DFT results

According to r²SCAN+SOC, the InCu3Au2 (10-10) surface [P-62m] (slab thickness = 17.0 Å) (remark: doubtful: the cells may differ in a second way, such as a distortion that only some of them made, so their differences needn't come from the stated change) has a density of states within about 0.2 eV of the Fermi level of 0.281 states/eV per atom. According to SCAN+rVV10, the (100) surface of ZrNiCuSi2 [I-4m2] (3.7 Å film) has a density of states within about 0.2 eV of the Fermi level of 0.463 states/eV per atom. According to N12, the ZnNiPdBa (11-20) surface [R3m] (slab thickness = 6.5 Å) has a density of states within about 0.2 eV of the Fermi level of 0.635 states/eV per atom. At the r²SCAN level, the Pt3Ca4 (10-11) surface [R-3m] (slab thickness = 12.4 Å) shows a density of states within about 0.2 eV of the Fermi level of 0.423 states/eV per atom. At the HISS level, Nb2YO6 [C2/m] shows a density of states within about 0.2 eV of the Fermi level of 0.273 states/eV per atom. According to HSE06, the NiZr4Ge (100) surface [I422] (slab thickness = 9.7 Å) has a density of states within about 0.2 eV of the Fermi level of 0.884 states/eV per atom. At the rVV10 level, TaHfSe2Te2 [P2/m] shows a density of states within about 0.2 eV of the Fermi level of 0.471 states/eV per atom, a shear modulus (Hill average) of 22.01 GPa, a Young's modulus (Hill average) of 54.47 GPa and a Poisson's ratio (Hill average) of 0.237. According to r²SCAN+SOC, Sn2Rh [Fm-3m] has a density of states within about 0.2 eV of the Fermi level of 0.359 states/eV per atom and a mean Fermi velocity of 8.464 10⁵ m/s. According to r²SCAN, the YLa4Mg3 (110) surface [P4/mmm] (slab thickness = 13.6 Å) has a density of states within about 0.2 eV of the Fermi level of 1.277 states/eV per atom. According to HSE06, the (100) surface of MnFeAl2 [I-4m2] (5.4 Å film) has a density of states within about 0.2 eV of the Fermi level of 0.192 states/eV per atom, a spin polarisation near the Fermi level of 2.36 % and a largest spin moment on one atom of 4.043 μB. At the r²SCAN level, the AlFeMnV (110) surface [F-43m] (slab thickness = 6.0 Å) (remark: doubtful) shows a density of states within about 0.2 eV of the Fermi level of 0.548 states/eV per atom, a spin polarisation near the Fermi level of -24.01 % and a largest spin moment on one atom of 3.564 μB. According to r²SCAN, the SnPd2Ti2 (0001) surface [R-3m] (slab thickness = 9.5 Å) has a density of states within about 0.2 eV of the Fermi level of 0.538 states/eV per atom, a spin polarisation near the Fermi level of 31.20 % and a largest spin moment on one atom of 0.840 μB. At the PBEsol level, Zn2Ag6Au [C2/m] (remark: doubtful) shows a density of states within about 0.2 eV of the Fermi level of 0.242 states/eV per atom. At the r²SCAN+rVV10 level, Fe2V3 [P4/mmm] (remark: doubtful) shows a density of states within about 0.2 eV of the Fermi level of 0.789 states/eV per atom, a spin polarisation near the Fermi level of 20.68 % and a largest spin moment on one atom of 2.526 μB. According to LDA, SnNi2Te2 [P6_3/mmc] has a density of states within about 0.2 eV of the Fermi level of 0.623 states/eV per atom. According to r²SCAN, the MoZr2N3 (100) surface [C2/m] (slab thickness = 17.1 Å) has a density of states within about 0.2 eV of the Fermi level of 0.343 states/eV per atom. At the r²SCAN+rVV10 level, the Ni4Rh (110) surface [I4/m] (slab thickness = 11.9 Å) shows a density of states within about 0.2 eV of the Fermi level of 1.121 states/eV per atom, a spin polarisation near the Fermi level of -74.03 % and a largest spin moment on one atom of 1.041 μB. According to r²SCAN+rVV10, Ni3Ge2 [R-3m] has a density of states within about 0.2 eV of the Fermi level of 0.564 states/eV per atom. According to HSE06, a (010) film of Hf2S3 (about 11 Å thick, with O for the outermost S) has a density of states within about 0.2 eV of the Fermi level of 0.298 states/eV per atom. At the HSE06 level, the Ag5Zr (110) surface [C2/m] (slab thickness = 11.0 Å) shows a density of states within about 0.2 eV of the Fermi level of 0.406 states/eV per atom. According to r²SCAN, the Ni3Rh (0001) surface [P6_3/mmc] (slab thickness = 8.2 Å) (remark: doubtful) has a density of states within about 0.2 eV of the Fermi level of 1.156 states/eV per atom. According to LDA, the RuPu (110) surface [Pm-3m] (slab thickness = 4.7 Å) (remark: doubtful) has a density of states within about 0.2 eV of the Fermi level of 2.938 states/eV per atom, a spin polarisation near the Fermi level of 71.01 % and a largest spin moment on one atom of 4.372 μB. According to HSEsol, the Pt4Si (100) surface [P4/nmm] (slab thickness = 3.9 Å) (remark: doubtful) has a density of states within about 0.2 eV of the Fermi level of 0.418 states/eV per atom. According to LDA, FeTaB4 [P6/mmm] has a density of states within about 0.2 eV of the Fermi level of 0.399 states/eV per atom.